Calculated properties

We ran r2SCAN+rVV10 on a substitutional Au impurity at the Sb site in antimonselite (Sb$_2$Se$_3$) (Wyckoff position 4c, coordinated by 6 Se at an average distance of 2.95 Å) and found that its Au–Se nearest-neighbour bond length for charge -2 is 2.47 Å and its Δr(Au) from the lattice site, q = -2 is 1.70 Å.